Simulation summary

According to r2SCAN on r2SCAN+rVV10 geometries, the reaction Hf-O + NH3 → Hf-NH2 + H-O of one molecule with one Hf-O bond in non-crystalline Hf$_{2}$Si$_{2}$O$_{5}$N$_{2}$ (for cleavage of one typical 2.33 Å bond between the attacked Hf center with 5 O and 2 N ligands and a leaving O shared by 1 Si and 2 Hf at 87 and 108 degrees to that bond) (remark: barely checked against measurements; a learned potential made the glass; other bonds change too; probably about 0.2 eV too low, to judge by coupled cluster on molecules; the search is unsure in glasses with a metal; the attacked bond doesn't fully break) has a relative TS energy ΔE$_{TS}$ (w.r.t. the gas-phase reactant and guest-free glass) of 1.89 eV.

According to RPBE//r2SCAN+rVV10, the reaction O-Ti(NMe2)3* + O3 → O-Ti(NMe2)2(NMeCH2-OOOH)* (oxidant's insertion; following O-H* + Ti(NMe2)4 → O-Ti(NMe2)3* + HNMe2; the grafted Ti is bonded to one O of the surface) on hydroxylated anatase TiO$_{2}$(001) surface with a terminal OH density of 4.7 nm⁻² (surface cell area 1.28 nm²) (remark: not checked against measurements; one determinant describes ozone poorly; the starting surface has a lower form) has a saddle-point energy relative to the separated reactants of 0.13 eV and a reverse barrier height E$_{b}$,rev of 1.27 eV.

According to PBE0-D3(BJ) on r2SCAN+rVV10 geometries, the reaction Si-O + H2S → Si-SH + H-O of one molecule with one Si-O bond in amorphous silicon oxyfluoride (SiOF) whose F atomic fraction is 7% (represented by Si$_{36}$F$_{8}$O$_{68}$) (one typical bond, r = 1.62 Å, θ(Si–O–Si) = 142°, nearest neighbors of attacked Si: 4 O, of leaving O: 2 Si) (remark: barely checked against measurements; the glass is a bond-switching model; probably about 0.2 eV too low, to judge by coupled cluster on molecules) has a relative TS energy ΔE$_{TS}$ (w.r.t. the gas-phase reactant and guest-free glass) of 2.21 eV and an activation energy E$_{a}$ from the lowest-energy pre-reaction state at the bond of 2.68 eV.

At the rev-vdW-DF2 on r2SCAN+rVV10 geometries level, the reaction Si-H + HBr → Si-Br + H2 of one molecule with one Si-H bond in a-SiC:H (42 at.% H, Si$_{40}$C$_{44}$H$_{60}$) (at one Si–H bond of length 1.49 Å chosen for a low saddle-point energy, with nearest neighbours 1 H and 3 C for the attacked atom and 1 Si for the leaving atom) (remark: barely checked against measurements; the glass is a bond-switching model; probably about 0.2 eV too low, to judge by coupled cluster on molecules) shows a relative TS energy ΔE$_{TS}$ (w.r.t. the gas-phase reactant and guest-free glass) of 0.57 eV and an activation energy E$_{a}$ from the lowest-energy pre-reaction state at the bond of 0.54 eV.

At the PBE0-D3(BJ) on r2SCAN+rVV10 geometries level, the reaction Si-O + HF → Si-F + H-O of one molecule with one Si-O bond in non-crystalline Na$_{2}$Si$_{2}$O$_{5}$ (one typical bond, r = 1.67 Å, θ(Si–O–Si) = 128°, nearest neighbors of attacked Si: 4 O, of leaving O: 2 Si) (remark: barely checked against measurements; a learned potential made the glass; other bonds change too; probably about 0.2 eV too low, to judge by coupled cluster on molecules; the search is unsure in glasses with a metal; the highest of 2 saddles) shows a relative TS energy ΔE$_{TS}$ (w.r.t. the gas-phase reactant and guest-free glass) of 0.77 eV.

According to rev-vdW-DF2 on r2SCAN+rVV10 geometries, the reaction Si-O + HF → Si-F + H-O of one molecule with one Si-O bond in amorphous La2Si2O7 (at one 1.61 Å bond picked for a low transition state, with the attacked Si bonded to 4 O, and the leaving O to 1 Si and 2 La at angles of 121° and 125° to the bond) (remark: barely checked against measurements; a learned potential made the glass; other bonds change too; probably about 0.2 eV too low, to judge by coupled cluster on molecules; the search is unsure in glasses with a metal; the attacked bond doesn't fully break) has a relative TS energy ΔE$_{TS}$ (w.r.t. the gas-phase reactant and guest-free glass) of -0.46 eV.

According to rev-vdW-DF2 on r2SCAN+rVV10 geometries, the reaction Si-OH + CH3OH → Si-OCH3 + H2O of one molecule with one Si-OH bond in OH-containing amorphous SiO$_{2}$ (OH/Si molar ratio 1/6, cell composition Si$_{36}$O$_{75}$H$_{6}$) (at a representative 1.61 Å Si–O bond, with the attacked Si coordinated by 4 O, and the leaving O by 1 H and 1 Si at 122° to that bond) (remark: barely checked against measurements; the glass is a bond-switching model; probably about 0.2 eV too low, to judge by coupled cluster on molecules; the highest of 2 saddles) has a relative TS energy ΔE$_{TS}$ (w.r.t. the gas-phase reactant and guest-free glass) of 1.10 eV and an activation energy E$_{a}$ from the lowest-energy pre-reaction state at the bond of 1.07 eV.

According to PBE0-D3(BJ) on r2SCAN+rVV10 geometries, the reaction Si-N + HCl → Si-Cl + H-N of one molecule with one Si-N bond in non-crystalline Si$_{4}$O$_{5}$N$_{2}$ (3 typical bonds, averaged) (remark: barely checked against measurements; a learned potential made the glass; probably about 0.2 eV too low, to judge by coupled cluster on molecules; many such bonds gave no path; at some sites the attacked bond doesn't fully break; at some sites a higher saddle may lie on the way) has a relative TS energy ΔE$_{TS}$ (w.r.t. the gas-phase reactant and guest-free glass) of 1.29 eV and an activation energy E$_{a}$ from the lowest-energy pre-reaction state at the bond of 1.29 eV.

At the PBE0-D3(BJ) on r2SCAN+rVV10 geometries level, the reaction B-N + CH3OH → B-OCH3 + H-N of one molecule with one B-N bond in a-SiBCN containing 8 at.% H (Si$_{28}$B$_{24}$N$_{54}$C$_{8}$H$_{10}$ cell) (at one 1.45 Å bond chosen for a low-lying TS, where the attacked B has 3 N neighbors and the leaving N has 1 H and 2 B, at 104° and 118° to the bond) (remark: barely checked against measurements; the glass is a bond-switching model; this glass's gap and easiest reactions may be those of defects; probably about 0.2 eV too low, to judge by coupled cluster on molecules; the attacked bond doesn't fully break) shows a relative TS energy ΔE$_{TS}$ (w.r.t. the gas-phase reactant and guest-free glass) of -0.77 eV.

According to r2SCAN on r2SCAN+rVV10 geometries, the reaction S-S + HCl → S-Cl + H-S of one molecule with one S-S bond in non-crystalline GeS$_{2}$ (d(S–S) = 2.06 Å for a single typical bond, attacked S: 1 S, 1 Ge, leaving S: 1 S, 1 Ge, 94° to the bond) (remark: barely checked against measurements; a learned potential made the glass; probably about 0.2 eV too low, to judge by coupled cluster on molecules) has a relative TS energy ΔE$_{TS}$ (w.r.t. the gas-phase reactant and guest-free glass) of 1.81 eV and an activation energy E$_{a}$ from the lowest-energy pre-reaction state at the bond of 1.95 eV.

At the HSE06-D3(BJ)//r2SCAN+rVV10 level, the etch step (*NH)2(*O)Si(OH) + HCl(g) → (*NH)2(*O)SiCl + H2O(g) (HCl replacing OH) on a-Si$_{2}$N$_{2}$O (1.7 NH$_{2}$ nm⁻², 3.4 OH nm⁻², 3.4 NH nm⁻²) (at the Si atom initially bonded to two O (1.62, 1.66 Å) and two N (1.70, 1.73 Å), 1.62 Å bond cleaved, 1.18 nm² surface cell) (remark: r2SCAN+rVV10 missed its lab check on barriers; its edge-sharing tetrahedra may be unusually reactive; one patch of a glass that a learned potential made; one site of one small amorphous model; the surface is metastable, as it has a lower form) shows a relative TS energy (separated reactants = 0) of 0.86 eV and a reverse barrier from the adsorbed products of 1.12 eV.

At the rev-vdW-DF2//r2SCAN+rVV10 level, the etch step (*Si)2(*SiH)Si(NH2) + HBr(g) → (*Si)2SiBr(NH2) + *SiH2 (HBr breaking the Si-Si dimer bond) on (2×1)-reconstructed Si(100) surface with one NH$_{2}$/H pair on every dimer and all NH$_{2}$ on the same side of the row (1.18 nm² supercell) (remark: r2SCAN+rVV10 missed its lab check on barriers; a higher saddle may lie on the way) shows a relative TS energy (separated reactants = 0) of 0.29 eV and a back-reaction barrier of 1.32 eV.

At the r2SCAN+rVV10 level, the reaction Ge-Se + HF → Ge-F + H-Se of one molecule with one Ge-Se bond in non-crystalline GeSe (min. found across such bonds) (remark: barely checked against measurements; a learned potential made the glass; probably about 0.2 eV too low, to judge by coupled cluster on molecules; the attacked bond doesn't fully break) shows a relative TS energy ΔE$_{TS}$ (w.r.t. the gas-phase reactant and guest-free glass) of 0.19 eV.

At the PBE0-D3(BJ) on r2SCAN+rVV10 geometries level, the reaction Ge-Se + HF → Ge-F + H-Se of one molecule with one Ge-Se bond in non-crystalline GeSe$_{2}$ (attack on the Ge of an GeSe2 unit at one 2.56 Å bond chosen for a low saddle point, leaving Se shared by 2 Ge with a bridging angle of 111°) (remark: barely checked against measurements; a learned potential made the glass; other bonds change too; probably about 0.2 eV too low, to judge by coupled cluster on molecules) shows a relative TS energy ΔE$_{TS}$ (w.r.t. the gas-phase reactant and guest-free glass) of 0.43 eV and an activation energy E$_{a}$ from the lowest-energy pre-reaction state at the bond of 0.50 eV.

According to r2SCAN+rVV10, the etch step NF3(g) → 2 F (each on 3 Ta) + NF (on 3 Ta) (NF3 breaking its N-F bond) on θ-TaN(0001) with Ta as the outermost layer, clean (surface unit cell of 0.89 nm²) (remark: not checked against measurements; its electronic state is in doubt; the surface is metastable, as it has a lower form) has a transition-state energy vs. reactants at infinite separation of -0.52 eV.

At the rev-vdW-DF2 on r2SCAN+rVV10 geometries level, the reaction Si-H + CH3OH → Si-OCH3 + H2 of one molecule with one Si-H bond in hydrogenated a-Si containing 10 atomic percent hydrogen (represented by H$_{12}$Si$_{108}$) (at a 1.5 Å bond chosen as representative, where the Si under attack has one H neighbor at 1.50 Å and three Si at 2.38, 2.39 and 2.41 Å, and the leaving H is bound to 1 Si) (remark: barely checked against measurements; a learned potential made the glass; some cells of the glass have a lower form; probably about 0.2 eV too low, to judge by coupled cluster on molecules) shows a relative TS energy ΔE$_{TS}$ (w.r.t. the gas-phase reactant and guest-free glass) of 2.25 eV.

According to rev-vdW-DF2//r2SCAN+rVV10, the reaction O-H* + MgCp2 → O-Mg(C5H5)* + CpH (first ligand exchange) on hydroxylated monoclinic HfO$_{2}$($\bar{1}$11), with 2.3 terminal OH and 2.3 bridging OH per nm² (1.31 nm² surface cell) (remark: r2SCAN+rVV10 missed its lab check on barriers; a higher saddle may lie on the way; a lower path may exist; other bonds change too) has a relative energy of the TS (separated reactants = 0) of -0.91 eV and a reverse barrier from the adsorbed products of 0.89 eV.

According to ωB97M-V//r2SCAN+rVV10, the ligand transfer F* + BCl3 → Cl* + BFCl2, which hands Cl to a top Ga atom (originally bonded to 5 F; already with 2 Cl in place of as many F) on GaF3(01-12) at its fivefold site (2.01 nm² cell) (remark: r2SCAN+rVV10 missed its lab check on barriers; a higher saddle may lie on the way; other bonds change too; the saddle covers only a later part of the step) has a transition-state energy vs. reactants at infinite separation of 0.72 eV.

According to r2SCAN on r2SCAN+rVV10 geometries, the reaction Ti-O + NH3 → Ti-NH2 + H-O of one molecule with one Ti-O bond in non-crystalline SrTiO$_{3}$ (at one 1.92 Å bond picked as typical, with the attacked Ti bonded to 5 O, and the leaving O to 3 Ti and 2 Sr at angles of 84°, 92°, 102° and 114° to the bond) (remark: barely checked against measurements; a learned potential made the glass; other bonds change too; probably about 0.2 eV too low, to judge by coupled cluster on molecules; the search is unsure in glasses with a metal; the attacked bond doesn't fully break) has a relative TS energy ΔE$_{TS}$ (w.r.t. the gas-phase reactant and guest-free glass) of 2.34 eV.

At the r2SCAN+rVV10 level, the reaction W-O + H2 → W-H + H-O of one molecule with one W-O bond in amorphous WO3 (lowest found in a search over such bonds) (remark: barely checked against measurements; a learned potential made the glass; its cells are open ones, with large voids; probably about 0.2 eV too low, to judge by coupled cluster on molecules; the search is unsure in glasses with a metal; reducing the cations instead may be far more favourable; may be too high, as the bonds picked for it gave no value; the attacked bond doesn't fully break) shows a relative TS energy ΔE$_{TS}$ (w.r.t. the gas-phase reactant and guest-free glass) of 1.32 eV.

At the r2SCAN on r2SCAN+rVV10 geometries level, the reaction Si-O + HCl → Si-Cl + H-O of one molecule with one Si-O bond in non-crystalline HfSiO$_{4}$ (single typical site, bond length 1.65 Å, target Si coordination: 4 O, leaving O coordination: 1 Si and 2 Hf, angles to the bond at O: 125°, 137°) (remark: barely checked against measurements; a learned potential made the glass; probably about 0.2 eV too low, to judge by coupled cluster on molecules; the search is unsure in glasses with a metal; the highest of 2 saddles; leaves out any barrier to the bond's final parting) shows a relative TS energy ΔE$_{TS}$ (w.r.t. the gas-phase reactant and guest-free glass) of 3.05 eV and an activation energy E$_{a}$ from the lowest-energy pre-reaction state at the bond of 1.71 eV.

At the r2SCAN on r2SCAN+rVV10 geometries level, the reaction B-O + CH3OH → B-OCH3 + H-O of one molecule with one B-O bond in borophosphosilicate glass with three B and two P to 14 Si (modelled as Si28B6P4O75) (at one 1.36 Å bond picked as typical, with the attacked B bonded to 3 O, and the leaving O to 1 B and 1 Si at an angle of 124° to the bond) (remark: barely checked against measurements; the glass is a bond-switching model; probably about 0.2 eV too low, to judge by coupled cluster on molecules) shows a relative TS energy ΔE$_{TS}$ (w.r.t. the gas-phase reactant and guest-free glass) of 1.64 eV and an activation energy E$_{a}$ from the lowest-energy pre-reaction state at the bond of 1.96 eV.

According to r2SCAN+rVV10, the reaction Si-O + NH3 → Si-NH2 + H-O of one molecule with one Si-O bond in amorphous CaMgSi2O6 (at one 1.7 Å bond picked for a low transition state, with the attacked Si bonded to 5 O, and the leaving O to 2 Si at an angle of 126° to the bond) (remark: barely checked against measurements; a learned potential made the glass; other bonds change too; probably about 0.2 eV too low, to judge by coupled cluster on molecules; the search is unsure in glasses with a metal) has a relative TS energy ΔE$_{TS}$ (w.r.t. the gas-phase reactant and guest-free glass) of 1.05 eV.

At the r2SCAN+rVV10 level, the etch step (*O)3SiF + Cl(g) → (*O)2SiClF + *O• (Cl• breaking the Si-O back bond, from the Si side) on a-SiO$_{2}$ with 4.1 F/nm² (one Si at the site coordinated before the step to F at 1.56 Å and O at 1.61, 1.62 and 1.63 Å, 1.45 nm² simulation cell) (remark: this method missed its lab check on barriers; one patch of a glass that a learned potential made; one site of one small amorphous model; semilocal DFT tends to lower or remove radicals' barriers; the surface is metastable, as it has a lower form; without the halogen atom's spin-orbit coupling) shows a transition-state energy vs. reactants at infinite separation of 0.78 eV.

At the HSE06-D3(BJ)//r2SCAN+rVV10 with a ωB97M-V cluster correction level, the etch step (*N)2(*NH)Si(CF3) + HF(g) + H2O(g) → (*N)2SiF(CF3) + *NH2 + H2O(g) (HF breaking the Si-N back bond (to *NH), with H2O as the proton's relay) on β-Si$_{3}$N$_{4}$(0001) with 6.0 × 10¹⁴ NH$_{2}$/cm² and 6.0 × 10¹⁴ NH/cm² (1.50 nm² supercell) (remark: r2SCAN+rVV10 missed its lab check on barriers; a lower path may exist; the path runs on past a lower adduct) shows a relative TS energy (separated reactants = 0) of 1.13 eV and a ΔE‡_rev (from an intermediate) of 1.33 eV.

At the rev-vdW-DF2 on r2SCAN+rVV10 geometries level, the reaction Hf-O + NH3 → Hf-NH2 + H-O of one molecule with one Hf-O bond in non-crystalline HfAl$_{2}$O$_{5}$ (single site chosen for low TS energy, bond length: 1.95 Å, attacked Hf coordination: 6 O, leaving O coordination: 1 Al + 1 Hf, bond angle at that O: 161°) (remark: barely checked against measurements; a learned potential made the glass; other bonds change too; probably about 0.2 eV too low, to judge by coupled cluster on molecules; the search is unsure in glasses with a metal; the attacked bond doesn't fully break; includes a lasting rearrangement of the glass) shows a relative TS energy ΔE$_{TS}$ (w.r.t. the gas-phase reactant and guest-free glass) of 0.97 eV.

According to rev-vdW-DF2 on r2SCAN+rVV10 geometries, the reaction Nb-O + NH3 → Nb-NH2 + H-O of one molecule with one Nb-O bond in non-crystalline Nb$_{2}$O$_{5}$ (one bond chosen for a low-lying TS, d(Nb–O) = 3.39 Å, ∠Nb–O–Nb = 113° and 134° from this bond, 5 O on the attacked Nb, 2 Nb on the leaving O) (remark: barely checked against measurements; a learned potential made the glass; other bonds change too; probably about 0.2 eV too low, to judge by coupled cluster on molecules; the search is unsure in glasses with a metal; the attacked bond doesn't fully break; counted from a lower form of the glass) has a relative TS energy ΔE$_{TS}$ (w.r.t. the gas-phase reactant and guest-free glass) of -0.01 eV.

According to rev-vdW-DF2 on r2SCAN+rVV10 geometries, the reaction Si-O + NH3 → Si-NH2 + H-O of one molecule with one Si-O bond in amorphous ZrSiO4 (lowest found in a search over such bonds) (remark: barely checked against measurements; a learned potential made the glass; probably about 0.2 eV too low, to judge by coupled cluster on molecules; the search is unsure in glasses with a metal; a higher saddle may lie on the way) has a relative TS energy ΔE$_{TS}$ (w.r.t. the gas-phase reactant and guest-free glass) of 0.20 eV.

At the r2SCAN on r2SCAN+rVV10 geometries level, the reaction Si-H + NH3 → Si-NH2 + H2 of one molecule with one Si-H bond in silicon-rich hydrogenated amorphous silicon nitride (SiN:H) with 13% H (modelled as Si52N56H16) (at one 1.48 Å bond picked as typical, with the attacked Si bonded to H at 1.48, N at 1.75, N at 1.77 and Si at 2.41 Å, and the leaving H to 1 Si) (remark: barely checked against measurements; the glass is a bond-switching model; probably about 0.2 eV too low, to judge by coupled cluster on molecules) shows a relative TS energy ΔE$_{TS}$ (w.r.t. the gas-phase reactant and guest-free glass) of 1.79 eV.

According to rev-vdW-DF2 on r2SCAN+rVV10 geometries, the reaction Si-N + HBr → Si-Br + H-N of one molecule with one Si-N bond in a-SiOCN containing 11 at.% H (Si$_{40}$O$_{40}$N$_{18}$C$_{10}$H$_{14}$ cell) (one reaction site chosen for its low-lying saddle point, scissile bond 1.69 Å, target Si with a first shell of 2 O and 2 N, leaving N with 1 H and 2 Si at 117° and 135° to the scissile bond) (remark: barely checked against measurements; the glass is a bond-switching model; probably about 0.2 eV too low, to judge by coupled cluster on molecules; the highest of 2 saddles; the attacked bond doesn't fully break) has a relative TS energy ΔE$_{TS}$ (w.r.t. the gas-phase reactant and guest-free glass) of 0.11 eV and an activation energy E$_{a}$ from the lowest-energy pre-reaction state at the bond of 0.57 eV.

At the rev-vdW-DF2 on r2SCAN+rVV10 geometries level, the reaction Ta-N + NH3 → Ta-NH2 + H-N of one molecule with one Ta-N bond in non-crystalline Ta$_{3}$N$_{5}$ (one site selected for a low-lying transition state and product, d(Ta–N) = 2.2 Å, ∠Ta–N–Ta = 94° and 172° involving this bond, attacked Ta with 6 N neighbors, leaving N with 3 Ta) (remark: barely checked against measurements; a learned potential made the glass; other bonds change too; probably about 0.2 eV too low, to judge by coupled cluster on molecules; the search is unsure in glasses with a metal; the attacked bond doesn't fully break) shows a relative TS energy ΔE$_{TS}$ (w.r.t. the gas-phase reactant and guest-free glass) of 0.77 eV.

At the rev-vdW-DF2 on r2SCAN+rVV10 geometries level, the reaction Si-CH3 + H2S → Si-SH + CH4 of one molecule with one Si-CH3 bond in Si$_{27}$C$_{18}$O$_{45}$H$_{54}$ model of porous organosilicate glass (SiCOH) with two methyls for every three silicon atoms (attack on Si bonded to 3 O and 1 C, cleaving one typical 1.84 Å bond to C that carries 3 H and 1 Si, at 110°, 111° and 111° to that bond) (remark: barely checked against measurements; the glass is a bond-switching model; probably about 0.2 eV too low, to judge by coupled cluster on molecules) shows a relative TS energy ΔE$_{TS}$ (w.r.t. the gas-phase reactant and guest-free glass) of 2.18 eV and an activation energy E$_{a}$ from the lowest-energy pre-reaction state at the bond of 2.54 eV.